Task: estimate the learned potential, on a structure that it relaxed and DFT didn't result for the (111) surface plane of W3Ir2ZnC [Fd-3m, no. 227] (slab: large).
Answer: machine-learning force field (MLFF) adsorption energy ΔE_ads of N at a geometry relaxed only with the MLFF -1.37 eV, machine-learning force field (MLFF) adsorption energy ΔE_ads of O at a geometry relaxed only with the MLFF -1.32 eV and E_ads(N) − E_ads(O) from an MLIP (MLIP-relaxed structure, no DFT relaxation) -0.05 eV

Q: What does learned potential, on a structure that it relaxed and DFT didn't give for the (010) surface of Sm2HfN3 [Fddd]?
A: The machine-learning force field (MLFF) adsorption energy ΔE_ads of N at a geometry relaxed only with the MLFF is 0.20 eV.

Q: What does learned potential, on a structure that it relaxed and DFT didn't give for the (110) surface plane of ZnTi2O4 [P41212, no. 92]?
A: The machine-learning force field (MLFF) adsorption energy ΔE_ads of N at a geometry relaxed only with the MLFF is 0.33 eV.

Task: estimate the learned potential, on a structure that it relaxed and DFT didn't result for the (01-18) surface plane of TiNi4Ga3 [R-3m, no. 166] (slab: large).
Answer: machine-learning force field (MLFF) adsorption energy ΔE_ads of N at a geometry relaxed only with the MLFF -1.78 eV